Simulation summary

Crystal	Symmetry	Functional	Calculated band gap [eV]
SnSbTeSe2	P21/m	HSE	0.00